Calculated properties

According to r²SCAN ΔSCF on r²SCAN+rVV10 geometries, a surface Mo atom (bonded to 2 O and 10 Mo, and to N of the adsorbate; 1.1 Å below the adsorbate-free surface's top heavy atom) beside intact adsorbed Sn(NMe2)4 on Mo(110), with half a layer of O in threefold hollows (2×1) (coverage 0.89 per nm²) (remark: its lab check passed, but had no case like this) has a core-level Mo 3d5/2 binding energy (from the Fermi level, calibrated to one measured line) of 228.36 eV, a core-level Mo 3d5/2 binding-energy shift (relative to the substrate's own line) of 0.46 eV, an initial-state part of the Mo 3d5/2 shift (relative to the substrate's own line) of 0.50 eV and a final-state (screening) part of the Mo 3d5/2 shift (relative to the substrate's own line) of -0.04 eV.